First-principles data

Within r2SCAN, Ti5Si3 on Ge(111) is found to have an interfacial energy per unit area (γ_int) of 0.60 J/m².
K on Si(110) was studied in r2SCAN, where its interfacial energy per unit area (γ_int) equals 0.73 J/m².
LaB6 on AlN(000-1) was studied in r2SCAN, where its interfacial energy per unit area (γ_int) equals 1.96 J/m².
Within r2SCAN, ScCu on AlN(10-10) is found to have an interfacial energy per unit area (γ_int) of 0.29 J/m².